Computed values

cubic CoAl<sub>2</sub> (Fm-3m) by HISS -> C<sub>44</sub> 47.52 GPa, ν<sub>VRH</sub> 0.326, longitudinal sound velocity v<sub>l</sub> (polycrystalline) 6.862 km s⁻¹, polycrystalline shear wave velocity 3.488 km s⁻¹, θ<sub>D</sub> from the mean sound velocity 478.8 K
trigonal TiV<sub>5</sub> (P-3m1) by PET-MAD-S 1.6 (machine-learned potential) -> C<sub>44</sub> 27.55 GPa, ν<sub>VRH</sub> 0.442, longitudinal sound velocity v<sub>l</sub> (polycrystalline) 4.910 km s⁻¹, polycrystalline shear wave velocity 1.589 km s⁻¹, θ<sub>D</sub> from the mean sound velocity 223.5 K
rhombohedral BeCd<sub>2</sub>ZnTe<sub>4</sub> (R3m) by PET-MAD-S 1.6 (machine-learned potential) -> C<sub>44</sub> 16.10 GPa, ν<sub>VRH</sub> 0.309, longitudinal sound velocity v<sub>l</sub> (polycrystalline) 3.511 km s⁻¹, polycrystalline shear wave velocity 1.845 km s⁻¹, θ<sub>D</sub> from the mean sound velocity 197.1 K
Sc2TeS (R-3m) by SevenNet-l3i5 (machine-learned potential) -> C<sub>44</sub> 42.03 GPa, ν<sub>VRH</sub> 0.292, longitudinal sound velocity v<sub>l</sub> (polycrystalline) 5.152 km s⁻¹, polycrystalline shear wave velocity 2.792 km s⁻¹, θ<sub>D</sub> from the mean sound velocity 332.7 K
rhombohedral ordered LaSb<sub>0.5</sub>As<sub>0.5</sub> (R-3m) by PET-OMAD-S (machine-learned potential) -> C<sub>44</sub> 50.13 GPa, ν<sub>VRH</sub> 0.322, longitudinal sound velocity v<sub>l</sub> (polycrystalline) 3.965 km s⁻¹, polycrystalline shear wave velocity 2.032 km s⁻¹, θ<sub>D</sub> from the mean sound velocity 214.7 K
rhombohedral In<sub>3</sub>Ga<sub>2</sub>As<sub>4</sub>P (R3m) by PET-OMAD-S (machine-learned potential) -> C<sub>44</sub> 25.44 GPa, ν<sub>VRH</sub> 0.286, H<sub>V</sub> (empirical estimate) 4.438 GPa, longitudinal sound velocity v<sub>l</sub> (polycrystalline) 4.301 km s⁻¹, polycrystalline shear wave velocity 2.354 km s⁻¹, θ<sub>D</sub> from the mean sound velocity 265.5 K
rhombohedral GaAl<sub>2</sub>BAs<sub>4</sub> (R3m) by PET-OMat-S (machine-learned potential) -> C<sub>44</sub> 38.63 GPa, ν<sub>VRH</sub> 0.250, H<sub>V</sub> (empirical estimate) 6.441 GPa, longitudinal sound velocity v<sub>l</sub> (polycrystalline) 5.485 km s⁻¹, polycrystalline shear wave velocity 3.168 km s⁻¹, θ<sub>D</sub> from the mean sound velocity 378.3 K
tetragonal Hf<sub>4</sub>IrAu (P4/mmm) by PET-OMat-S (machine-learned potential) -> C<sub>44</sub> 82.66 GPa, ν<sub>VRH</sub> 0.323, longitudinal sound velocity v<sub>l</sub> (polycrystalline) 3.817 km s⁻¹, polycrystalline shear wave velocity 1.952 km s⁻¹, θ<sub>D</sub> from the mean sound velocity 240.8 K
cubic Fe<sub>7</sub>Pt (Im-3m) by DFT (PBEsol) -> C<sub>44</sub> 132.9 GPa, largest single-site spin moment (m<sub>max</sub>) 2.684 μ_B, ν<sub>VRH</sub> 0.299, longitudinal sound velocity v<sub>l</sub> (polycrystalline) 5.658 km s⁻¹, polycrystalline shear wave velocity 3.027 km s⁻¹, θ<sub>D</sub> from the mean sound velocity 440.8 K
tetragonal SrCa<sub>2</sub>Al (P4/mmm) by PET-OMat-S (machine-learned potential) -> C<sub>44</sub> 16.42 GPa, ν<sub>VRH</sub> 0.235, longitudinal sound velocity v<sub>l</sub> (polycrystalline) 4.160 km s⁻¹, polycrystalline shear wave velocity 2.450 km s⁻¹, θ<sub>D</sub> from the mean sound velocity 243.9 K
rhombohedral In<sub>3</sub>GaAl<sub>3</sub>Sb<sub>7</sub> (R3m) by DFT (PBEsol) -> C<sub>44</sub> 22.08 GPa, ν<sub>VRH</sub> 0.282, H<sub>V</sub> (empirical estimate) 3.696 GPa, longitudinal sound velocity v<sub>l</sub> (polycrystalline) 3.977 km s⁻¹, polycrystalline shear wave velocity 2.191 km s⁻¹, θ<sub>D</sub> from the mean sound velocity 230.6 K
rhombohedral BaRuPb<sub>2</sub>O<sub>6</sub> (R-3) by SevenNet-l3i5 (machine-learned potential) -> C<sub>44</sub> 28.52 GPa, ν<sub>VRH</sub> 0.378, longitudinal sound velocity v<sub>l</sub> (polycrystalline) 3.661 km s⁻¹, polycrystalline shear wave velocity 1.622 km s⁻¹, θ<sub>D</sub> from the mean sound velocity 212.9 K
trigonal Ce<sub>2</sub>O<sub>2</sub>Te (cerium oxytelluride) (P-3m1) by MACE-MPA-0 (machine-learned potential) -> C<sub>44</sub> 61.27 GPa, ν<sub>VRH</sub> 0.252, longitudinal sound velocity v<sub>l</sub> (polycrystalline) 4.499 km s⁻¹, polycrystalline shear wave velocity 2.592 km s⁻¹, θ<sub>D</sub> from the mean sound velocity 310.8 K
rhombohedral KOsF<sub>6</sub> (potassium hexafluoroosmate(V)) (R-3m) by SevenNet-l3i5 (machine-learned potential) -> C<sub>44</sub> 4.79 GPa, ν<sub>VRH</sub> 0.402, longitudinal sound velocity v<sub>l</sub> (polycrystalline) 2.377 km s⁻¹, polycrystalline shear wave velocity 0.962 km s⁻¹, θ<sub>D</sub> from the mean sound velocity 127.8 K
MgRuIrSn (F-43m) by HSE06 hybrid DFT -> C<sub>44</sub> 121.5 GPa, ν<sub>VRH</sub> 0.257, longitudinal sound velocity v<sub>l</sub> (polycrystalline) 5.395 km s⁻¹, polycrystalline shear wave velocity 3.084 km s⁻¹, θ<sub>D</sub> from the mean sound velocity 410.2 K
trigonal Cd<sub>2</sub>Hg<sub>2</sub>Se<sub>3</sub>Te (P3m1) by DFT (PBEsol) -> C<sub>44</sub> 11.72 GPa, ν<sub>VRH</sub> 0.370, longitudinal sound velocity v<sub>l</sub> (polycrystalline) 3.108 km s⁻¹, polycrystalline shear wave velocity 1.412 km s⁻¹, θ<sub>D</sub> from the mean sound velocity 152.7 K
ZrNi2Al (P63/mmc) by MACE-MPA-0 (machine-learned potential) -> C<sub>44</sub> 65.18 GPa, ν<sub>VRH</sub> 0.298, longitudinal sound velocity v<sub>l</sub> (polycrystalline) 6.058 km s⁻¹, polycrystalline shear wave velocity 3.248 km s⁻¹, θ<sub>D</sub> from the mean sound velocity 440.8 K; vs observed: ZrNi2Al (Heusler, Fm-3m): Debye temperature = 276 K
cubic AgLaYAl (F-43m) by HSE06 hybrid DFT -> C<sub>44</sub> 35.67 GPa, ν<sub>VRH</sub> 0.291, longitudinal sound velocity v<sub>l</sub> (polycrystalline) 4.104 km s⁻¹, polycrystalline shear wave velocity 2.226 km s⁻¹, θ<sub>D</sub> from the mean sound velocity 248.0 K
rhombohedral In<sub>2</sub>Al<sub>2</sub>P<sub>3</sub>Sb (R3m) by PET-MAD-S 1.6 (machine-learned potential) -> C<sub>44</sub> 26.46 GPa, ν<sub>VRH</sub> 0.291, H<sub>V</sub> (empirical estimate) 4.664 GPa, longitudinal sound velocity v<sub>l</sub> (polycrystalline) 5.056 km s⁻¹, polycrystalline shear wave velocity 2.743 km s⁻¹, θ<sub>D</sub> from the mean sound velocity 310.8 K
ZrRu2Sb (P4/mmm) by PET-MAD-S 1.6 (machine-learned potential) -> C<sub>44</sub> 58.57 GPa, ν<sub>VRH</sub> 0.303, longitudinal sound velocity v<sub>l</sub> (polycrystalline) 5.104 km s⁻¹, polycrystalline shear wave velocity 2.711 km s⁻¹, θ<sub>D</sub> from the mean sound velocity 351.9 K
cubic TaNbVW (F-43m) by DFT (PBEsol) -> C<sub>44</sub> 50.59 GPa, intraband plasma frequency ω<sub>p</sub> (isotropic average) 7.993 eV, ρ<sub>0λ</sub> averaged over transport directions 4.764 10⁻¹⁶ Ω m², ν<sub>VRH</sub> 0.374, longitudinal sound velocity v<sub>l</sub> (polycrystalline) 4.786 km s⁻¹, polycrystalline shear wave velocity 2.144 km s⁻¹
rhombohedral CsInBr<sub>2</sub> (R-3m) by PET-OMAD-S (machine-learned potential) -> C<sub>44</sub> 11.75 GPa, ν<sub>VRH</sub> 0.335, longitudinal sound velocity v<sub>l</sub> (polycrystalline) 2.405 km s⁻¹, polycrystalline shear wave velocity 1.199 km s⁻¹, θ<sub>D</sub> from the mean sound velocity 117.2 K
hexagonal ordered Ta<sub>0.2</sub>Nb<sub>0.8</sub>N (P-6m2) by PET-MAD-S 1.6 (machine-learned potential) -> C<sub>44</sub> 204.8 GPa, ν<sub>VRH</sub> 0.195, longitudinal sound velocity v<sub>l</sub> (polycrystalline) 7.571 km s⁻¹, polycrystalline shear wave velocity 4.659 km s⁻¹, θ<sub>D</sub> from the mean sound velocity 690.1 K
rhombohedral Ir<sub>3</sub>Ni (R-3m) by MACE-MPA-0 (machine-learned potential) -> C<sub>44</sub> 144.4 GPa, ν<sub>VRH</sub> 0.287, longitudinal sound velocity v<sub>l</sub> (polycrystalline) 5.441 km s⁻¹, polycrystalline shear wave velocity 2.971 km s⁻¹, θ<sub>D</sub> from the mean sound velocity 412.1 K
LaSc2Ga3 (P4/mmm) by PET-OMAD-S (machine-learned potential) -> C<sub>44</sub> 58.08 GPa, ν<sub>VRH</sub> 0.325
tetragonal Na<sub>2</sub>CaMgAs<sub>2</sub> (P-4m2) by PET-OMat-S (machine-learned potential) -> C<sub>44</sub> 3.74 GPa, ν<sub>VRH</sub> 0.337, longitudinal sound velocity v<sub>l</sub> (polycrystalline) 3.848 km s⁻¹, polycrystalline shear wave velocity 1.906 km s⁻¹, θ<sub>D</sub> from the mean sound velocity 213.3 K
Sc3HfSb2C2 (P3m1) by SevenNet-l3i5 (machine-learned potential) -> C<sub>44</sub> 50.23 GPa, ν<sub>VRH</sub> 0.301, longitudinal sound velocity v<sub>l</sub> (polycrystalline) 5.015 km s⁻¹, polycrystalline shear wave velocity 2.674 km s⁻¹, θ<sub>D</sub> from the mean sound velocity 338.8 K
trigonal ScYN<sub>2</sub> (P-3m1) by DFT (PBEsol) -> C<sub>44</sub> 141.9 GPa, ν<sub>VRH</sub> 0.203, longitudinal sound velocity v<sub>l</sub> (polycrystalline) 8.404 km s⁻¹, polycrystalline shear wave velocity 5.129 km s⁻¹, θ<sub>D</sub> from the mean sound velocity 722.4 K
rhombohedral Hg<sub>3</sub>S<sub>2</sub>Se (R3m) by DFT (PBEsol) -> C<sub>44</sub> 12.73 GPa, ν<sub>VRH</sub> 0.378, longitudinal sound velocity v<sub>l</sub> (polycrystalline) 3.135 km s⁻¹, polycrystalline shear wave velocity 1.387 km s⁻¹, θ<sub>D</sub> from the mean sound velocity 156.3 K
tetragonal AuPd<sub>2</sub>Zn (P4/mmm) by PET-OMAD-S (machine-learned potential) -> C<sub>44</sub> 94.30 GPa, ν<sub>VRH</sub> 0.353, longitudinal sound velocity v<sub>l</sub> (polycrystalline) 4.244 km s⁻¹, polycrystalline shear wave velocity 2.024 km s⁻¹, θ<sub>D</sub> from the mean sound velocity 276.0 K
trigonal ScPd<sub>2</sub>Mg<sub>2</sub> (P-3m1) by PET-OMAD-S (machine-learned potential) -> C<sub>44</sub> 31.46 GPa, ν<sub>VRH</sub> 0.334, longitudinal sound velocity v<sub>l</sub> (polycrystalline) 4.744 km s⁻¹, polycrystalline shear wave velocity 2.367 km s⁻¹, θ<sub>D</sub> from the mean sound velocity 295.7 K
hexagonal VPdS<sub>2</sub> (P-6m2) by PET-OMat-S (machine-learned potential) -> C<sub>44</sub> 27.37 GPa, ν<sub>VRH</sub> 0.311, longitudinal sound velocity v<sub>l</sub> (polycrystalline) 5.421 km s⁻¹, polycrystalline shear wave velocity 2.837 km s⁻¹, θ<sub>D</sub> from the mean sound velocity 374.4 K